DFT results

* rhombohedral LiMgCl3 [No. 148]: LDA absorption length at 30.4 nm (TDDFT) 341.9 nm, absorption length at 58.4 nm (TDDFT) 12.4 nm, R(30.4 nm) from TDDFT 0.26 %, R(58.4 nm) from TDDFT 8.8 %, absorption length ratio L_abs(30.4 nm)/L_abs(58.4 nm) 27.6
* cubic TcRuAl2 [No. 225], wavelength: 633, thickness: 10: PBEsol variation of reflectance R with polarisation at 633 nm 0 points, mean absorption cross section per unit volume of a small sphere in water at wavelengths from 400 to 700 nm 28.3 μm² per μm³, mean absorption cross section per unit volume of a small sphere in water at wavelengths from 700 to 1350 nm 1.3 μm² per μm³, average interband ε_2 from 800 to 2500 nm 8.8
* orthorhombic Li2TiSiO5 [No. 31]: r²SCAN formation energy from the elements -2.95 eV/atom
* monoclinic ZnSnTa2O8 [No. 3]: r²SCAN volume per atom 11.4 Å³ per atom
* Rb2ZnGeO4 [Pc]: r²SCAN computed smallest valence-to-conduction band separation at the same k-point 3.63 eV
* Rb2SrGeO4 [Pc]: r²SCAN formation energy from the elements -2.15 eV/atom
* tetragonal La2LuYSb2 [No. 115]: r²SCAN (remark: the magnetic order is undecided) maximum on-site magnetic moment 0.14 μB, saturation magnetization 0.02 T, absolute spin polarisation at the Fermi level 48 %, FM stabilisation energy against the most favourable competing order 4 meV per magnetic atom
* rhombohedral BaC2O2N2 [No. 167]: r²SCAN+rVV10 dn_avg/dP 13.17 10⁻³ per GPa, max. AOFM for longitudinal acoustic waves 10.69 10⁻¹⁵ s³/kg, maximum Brillouin figure of merit n⁷p²/(ρv) 324.6 10⁻⁹ m² s/kg